crystal & case & method & remark & result \\
\hline
low-density amorphous InGaZnO₄ (5.24 g/cm³) & O atom (bonded to 2 Ga and 1 Zn at 1.83 to 1.92 Å), melt-quench model no. 2, without defects & DFT-r2SCAN & such values missed their lab check; a learned potential made the glass & ¹⁷O quadrupole coupling constant (C_Q) 5.39 MHz; quadrupolar asymmetry 0.57 \\
a-In–Ga–Zn–O with cation ratio In:Ga:Zn = 2:1:1 & O atom (bonded to 2 In and 2 Zn; 2.43 Å from the defect) at interstitial H (charge -1; as H on metal; nearest metals Zn at 1.7 Å, Zn at 1.8 Å, In at 2.1 Å, In at 3.1 Å and In at 3.3 Å) & HSE06 on r²SCAN geometries & such values missed their lab check; a learned potential made the glass; usually not the lowest form at this charge & ¹⁷O quadrupole coupling constant (C_Q) 1.87 MHz \\
amorphous In2O3 & O atom (bonded to 3 In; 1.48 Å from the defect) at an O vacancy holding one H (charge +1; as H on metal; the missing O was bonded to 3 In; nearest metals In at 1.6 Å, In at 2.2 Å, In at 2.4 Å, In at 3.1 Å and In at 3.8 Å) & HSE06 on r²SCAN geometries & such values missed their lab check; a learned potential made the glass; includes a lasting rearrangement of the glass & ¹⁷O quadrupole coupling constant (C_Q) 5.72 MHz \\
amorphous oxide of In and Ga in the atomic ratio 1:1 & O atom (of a hydroxyl; neighbours Ga at 1.95 Å (which has 5 O), In at 2.09 Å (6 O), In at 2.49 Å (6 O); H at 0.971 Å; 0.97 Å from the defect) at interstitial H (charge +1; as a hydroxyl; nearest metals Ga at 2.5 Å, Ga at 2.6 Å, In at 2.7 Å, In at 3.0 Å and In at 3.0 Å) & DFT-r2SCAN & such values missed their lab check; a learned potential made the glass & ¹⁷O quadrupole coupling constant (C_Q) -6.72 MHz; quadrupolar asymmetry 0.64 \\
a-In–Ga–Zn–O with cation ratio In:Ga:Zn = 1:1:2 & O atom (bonded to 1 In, 1 Ga and 2 Zn; 3.69 Å from the defect) at interstitial H (charge +1; as a hydroxyl; nearest metals Ga at 2.3 Å, Zn at 2.4 Å, Zn at 2.5 Å, Zn at 2.6 Å and In at 3.1 Å) & LAK on r²SCAN geometries & such values missed their lab check; a learned potential made the glass & ¹⁷O quadrupole coupling constant (C_Q) 3.72 MHz \\
Ga₂O₃ (amorphous) & O atom (bonded to 3 Ga; to 4 Ga without the defect; 3.76 Å from the defect) at an O vacancy (charge 0; the missing O was bonded to 3 Ga; nearest metals Ga at 1.7 Å, Ga at 1.9 Å, Ga at 3.1 Å, Ga at 3.2 Å and Ga at 3.7 Å) & HSE06 on r²SCAN geometries & such values missed their lab check; a learned potential made the glass; includes a lasting rearrangement of the glass & ¹⁷O quadrupole coupling constant (C_Q) 3.90 MHz \\
amorphous In-Ga-Zn oxide (In:Ga:Zn = 3:1:2) & O atom (bonded to 1 In, 1 Ga and 2 Zn at 1.85 to 2.11 Å), defect-free, quenched sample 4 & DFT-r2SCAN & such values missed their lab check; a learned potential made the glass & ¹⁷O quadrupole coupling constant (C_Q) 2.70 MHz; quadrupolar asymmetry 0.65 \\
amorphous oxide of In and Ga in the atomic ratio 1:5 & O atom (bonded to 3 Ga; 2.88 Å from the defect) at interstitial H (charge +1; as a hydroxyl; nearest metals Ga at 2.4 Å, Ga at 2.5 Å, In at 2.7 Å, Ga at 2.8 Å and Ga at 3.0 Å) & LAK on r²SCAN geometries & such values missed their lab check; a learned potential made the glass & ¹⁷O quadrupole coupling constant (C_Q) 6.78 MHz \\
amorphous oxide of In and Zn in the atomic ratio 1:3 & O atom (bonded to 2 In and 2 Zn; 3.64 Å from the defect) at interstitial H (charge -1; as H on metal; nearest metals Zn at 1.7 Å, Zn at 1.8 Å, Zn at 2.5 Å, Zn at 2.6 Å and Zn at 3.0 Å) & HSE06 on r²SCAN geometries & such values missed their lab check; a learned potential made the glass; usually not the lowest form at this charge; includes a lasting rearrangement of the glass; the sign means little, as η is near 1 & ¹⁷O quadrupole coupling constant (C_Q) -3.08 MHz \\
a-In–Ga–Zn–O with cation ratio In:Ga:Zn = 1:1:4 & O atom (bonded to 3 Zn; 3.48 Å from the defect) at an O vacancy (charge 0; the missing O was bonded to 4 Zn; nearest metals Zn at 1.7 Å, Zn at 1.9 Å, Zn at 1.9 Å, Zn at 3.0 Å and In at 3.4 Å) & DFT-r2SCAN & such values missed their lab check; a learned potential made the glass & ¹⁷O quadrupole coupling constant (C_Q) 2.49 MHz; quadrupolar asymmetry 0.82 \\
a-In–Ga–Zn–O with cation ratio In:Ga:Zn = 10:1:1 & O atom (bonded to 4 In at 2.15 to 2.30 Å), melt-quench model no. 3, without defects & DFT-r2SCAN & such values missed their lab check; a learned potential made the glass & ¹⁷O quadrupole coupling constant (C_Q) 1.28 MHz; quadrupolar asymmetry 0.79 \\
a-In–Ga–Zn–O with cation ratio In:Ga:Zn = 1:3:2 & O atom (bonded to 1 In, 1 Ga and 2 Zn at 1.86 to 2.25 Å), melt-quench model no. 1, without defects & DFT-r2SCAN & such values missed their lab check; a learned potential made the glass & ¹⁷O quadrupole coupling constant (C_Q) 2.67 MHz; quadrupolar asymmetry 0.65 \\
amorphous oxide of In and Ga in the atomic ratio 1:2 & O atom (bonded to 1 In and 2 Ga; 2.71 Å from the defect) at an O vacancy holding one H (charge +1; as H on metal; the missing O was bonded to 4 Ga; nearest metals Ga at 1.8 Å, Ga at 2.0 Å, Ga at 2.2 Å, Ga at 2.2 Å and Ga at 3.3 Å) & DFT-r2SCAN & such values missed their lab check; a learned potential made the glass & ¹⁷O quadrupole coupling constant (C_Q) 4.88 MHz; quadrupolar asymmetry 0.58 \\
amorphous In-Ga-Zn oxide (In:Ga:Zn = 3:2:1) & O atom (bonded to 2 In and 1 Ga; 2.63 Å from the defect) at interstitial H (charge -1; as H on metal; nearest metals Ga at 1.6 Å, In at 2.5 Å, In at 2.7 Å, Ga at 3.2 Å and Ga at 3.3 Å) & DFT-r2SCAN & such values missed their lab check; a learned potential made the glass; usually not the lowest form at this charge; includes a lasting rearrangement of the glass & ¹⁷O quadrupole coupling constant (C_Q) 6.53 MHz; quadrupolar asymmetry 0.30 \\
amorphous oxide of Ga and Zn in the atomic ratio 1:1 & O atom (bonded to 2 Ga and 1 Zn; 2.01 Å from the defect) at an O vacancy (charge +2; the missing O was bonded to 1 Ga and 3 Zn; nearest metals Ga at 2.1 Å, Zn at 2.2 Å, Zn at 2.2 Å, Zn at 2.2 Å and Ga at 3.0 Å) & LAK on r²SCAN geometries & such values missed their lab check; a learned potential made the glass; includes a lasting rearrangement of the glass & ¹⁷O quadrupole coupling constant (C_Q) 4.89 MHz \\
a-In–Ga–Zn–O with cation ratio In:Ga:Zn = 2:1:2 & O atom (bonded to 2 In and 2 Zn at 1.97 to 2.19 Å), melt-quench model no. 1, without defects & HSE06 on r²SCAN geometries & such values missed their lab check; a learned potential made the glass & ¹⁷O quadrupole coupling constant (C_Q) -2.26 MHz \\
amorphous oxide of In and Zn in the atomic ratio 5:1 & O atom (bonded to 4 In; 3.08 Å from the defect) at an O vacancy (charge +2; the missing O was bonded to 4 In and 1 Zn; nearest metals Zn at 2.2 Å, In at 2.5 Å, In at 2.6 Å, In at 2.7 Å and In at 2.8 Å) & HSE06 on r²SCAN geometries & such values missed their lab check; a learned potential made the glass & ¹⁷O quadrupole coupling constant (C_Q) -1.49 MHz \\
amorphous In-Ga oxide (In:Ga = 3:1) & O atom (bonded to 4 In; 2.47 Å from the defect) at interstitial H (charge +1; as a hydroxyl; nearest metals In at 2.7 Å, In at 2.8 Å, In at 2.8 Å, In at 3.0 Å and In at 3.0 Å) & HSE06 on r²SCAN geometries & such values missed their lab check; a learned potential made the glass; includes a lasting rearrangement of the glass & ¹⁷O quadrupole coupling constant (C_Q) 2.69 MHz \\
a-In–Ga–Zn–O with cation ratio In:Ga:Zn = 4:1:1 & O atom (bonded to 3 In; 2.66 Å from the defect) at an O vacancy (charge 0; the missing O was bonded to 3 In and 1 Zn; nearest metals In at 1.7 Å, In at 2.1 Å, Zn at 2.3 Å, In at 2.4 Å and Zn at 3.3 Å) & DFT-r2SCAN & such values missed their lab check; a learned potential made the glass; it may ionize in a larger cell & ¹⁷O quadrupole coupling constant (C_Q) 1.66 MHz; quadrupolar asymmetry 0.52 \\
a-In–Ga–Zn–O with cation ratio In:Ga:Zn = 1:3:6 & O atom (bonded to 1 Ga and 3 Zn; 3.53 Å from the defect) at an O vacancy holding two H (charge +2; as one H on metal and a hydroxyl; the missing O was bonded to 1 Ga and 3 Zn; nearest metals Ga at 1.7 Å, Zn at 2.0 Å, Zn at 2.1 Å, Zn at 2.4 Å and Ga at 3.3 Å) & DFT-r2SCAN & such values missed their lab check; a learned potential made the glass; includes a lasting rearrangement of the glass & ¹⁷O quadrupole coupling constant (C_Q) 2.09 MHz; quadrupolar asymmetry 0.86 \\
amorphous In-Ga-Zn oxide (In:Ga:Zn = 4:2:3) & O atom (bonded to 2 In, 1 Ga and 1 Zn at 1.85 to 2.24 Å), defect-free, quenched sample 2 & r²SCAN with semicore states & such values missed their lab check; a learned potential made the glass; the sign means little, as η is near 1 & ¹⁷O quadrupole coupling constant (C_Q) -2.60 MHz \\
amorphous oxide of In and Zn in the atomic ratio 1:5 & O atom (bonded to 4 Zn; 3.73 Å from the defect) at an O vacancy (charge +2; the missing O was bonded to 4 Zn; nearest metals Zn at 1.7 Å, Zn at 2.1 Å, Zn at 2.9 Å, Zn at 2.9 Å and Zn at 3.0 Å) & HSE06 on r²SCAN geometries & such values missed their lab check; a learned potential made the glass & ¹⁷O quadrupole coupling constant (C_Q) -1.80 MHz \\
amorphous In-Zn oxide (In:Zn = 1:2) & O atom (bonded to 3 In and 1 Zn; 2.57 Å from the defect) at interstitial H (charge +1; as a hydroxyl; nearest metals Zn at 2.5 Å, Zn at 2.5 Å, In at 2.7 Å, In at 2.9 Å and Zn at 3.1 Å) & HSE06 on r²SCAN geometries & such values missed their lab check; a learned potential made the glass; includes a lasting rearrangement of the glass & ¹⁷O quadrupole coupling constant (C_Q) 0.95 MHz \\
a-In–Ga–Zn–O with cation ratio In:Ga:Zn = 3:1:1 & O atom (bonded to 3 In and 1 Zn; 3.87 Å from the defect) at an O vacancy holding two H (charge +2; as one H on metal and a hydroxyl; the missing O was bonded to 1 In and 3 Zn; nearest metals In at 2.0 Å, Zn at 2.1 Å, Zn at 2.3 Å, Zn at 2.8 Å and Zn at 3.1 Å) & DFT-r2SCAN & such values missed their lab check; a learned potential made the glass & ¹⁷O quadrupole coupling constant (C_Q) -2.98 MHz; quadrupolar asymmetry 0.46 \\
a-In–Ga–Zn–O with cation ratio In:Ga:Zn = 1:4:1 & O atom (bonded to 1 In and 2 Ga; 2.69 Å from the defect) at interstitial H (charge -1; as a hydroxyl; nearest metals Ga at 2.4 Å, In at 2.4 Å, Ga at 2.6 Å, Ga at 2.7 Å and Ga at 3.3 Å) & HSE06 on r²SCAN geometries & such values missed their lab check; a learned potential made the glass; metals trap two of the electrons, and in HSE06 such forms are almost never as stable as charge +1; includes a lasting rearrangement of the glass & ¹⁷O quadrupole coupling constant (C_Q) -2.94 MHz \\
amorphous In-Ga-Zn oxide (In:Ga:Zn = 5:1:6) & O atom (bonded to 4 In; 2.81 Å from the defect) at an O vacancy holding one H (charge -1; as H on metal; the missing O was bonded to 2 In and 2 Zn; nearest metals Zn at 1.8 Å, In at 2.0 Å, Zn at 2.3 Å, In at 2.7 Å and In at 3.7 Å) & DFT-r2SCAN & such values missed their lab check; a learned potential made the glass; it may ionize in a larger cell; metals trap two of the electrons, and in HSE06 such forms are almost never as stable as charge +1 & ¹⁷O quadrupole coupling constant (C_Q) 4.44 MHz; quadrupolar asymmetry 0.26 \\
amorphous oxide of Ga and Zn in the atomic ratio 1:2 & O atom (bonded to 1 Ga and 3 Zn; 3.80 Å from the defect) at an O vacancy holding two H (charge 0; as two H on metals; the missing O was bonded to 2 Ga and 1 Zn; nearest metals Ga at 1.8 Å, Zn at 2.0 Å, Zn at 2.5 Å, Zn at 2.6 Å and Zn at 3.5 Å) & LAK on r²SCAN geometries & such values missed their lab check; a learned potential made the glass; includes a lasting rearrangement of the glass & ¹⁷O quadrupole coupling constant (C_Q) 2.78 MHz \\
amorphous oxide of Ga and Zn in the atomic ratio 1:5 & O atom (bonded to 3 Zn at 1.89 to 1.92 Å), melt-quench model no. 1, without defects & LAK on r²SCAN geometries & such values missed their lab check; a learned potential made the glass & ¹⁷O quadrupole coupling constant (C_Q) 4.30 MHz \\